Simulation summary

r²SCAN+rVV10//rev-vdW-DF2 gives the elementary step (CH3)2NNH2* → CH3N(CH2)NH2* + H* on O-covered Mo(110) with 10.7 preadsorbed O atoms per nm² (1.12 nm² cell) (remark: the same calculation in rev-vdW-DF2 missed its lab check on clean surfaces' barriers; the layer has a lower arrangement that the search missed; the barrier may be too high, as the path starts above the reactants' lowest state; the layer rearranges into a higher form than its reference, and a lower one may exist) a change in transition-state energy from the clean surface, with both energies relative to the gas of 0.95 eV.